Simulation summary

| compound | system | theory | remark | ΔE_sol (host + bixbyite Y2O3 → doped host + monoclinic HfO2) [eV per Y] |
|---|---|---|---|---|
| unsupported (-111) nanosheet comprising 6 cationic layers of m-Hf0.5Zr0.5O2 (P21/c) | Hf and Zr in alternate planes, with 2 H2O taken up on each face, doped with 2 Y for Hf and 1 O vacancy per 44 Å² cell, dopants in the outermost cation layer at the face with the higher vacuum level before doping | r²SCAN+rVV10 | not checked against measurements | -0.188 |
| isolated slab with 6 metal-atom layers built from bulk ferroelectric Pca21 HfO2 in the (111) orientation | P ∥ c, 1×2 supercell of area 90 Å², 2 OH⁻/H⁺ adsorbate pairs on the +/− polar faces, 2 Y on Hf sites plus 1 V_O, dopants in the first cation layer at the + face | r²SCAN on r²SCAN+rVV10 geometries | not checked against measurements | -1.118 |